DFT results

compound & symmetry & functional & ρ [g/cm3] & decomposition energy (negative if stable) [meV atom⁻¹] & cohesive energy per atom [eV atom⁻¹] & DOS at EF [per eV per atom] \\
\hline
LiAu2Sn & Fm-3m & r2SCAN meta-GGA & 11.92 & 19 & 3.27 & 0.27 \\